## α-cristobalite SiO2(101) with 4.9 single silanols per nm², band of the rock of CH3 bonded to Si (the higher in wavenumber of 2 such; 2 modes per cell) at the reacting site after the step O-H* + SiMe2(NMe2)2 → O-SiMe2(NMe2)* + HNMe2, 1.6 nm² cell
r2SCAN+rVV10 results
remark: not checked against measurements; the product may have lower forms
IR intensity per cell with the field normal to the surface: 25 km/mol